Simulation summary

Within Tersoff (force field), low quartz (silica) (+3% [1-100] uniaxial strain) is found to have an energy relative to the unstrained cell of 3.109 meV/atom and a uniaxial stress, positive in tension of 2.503 GPa.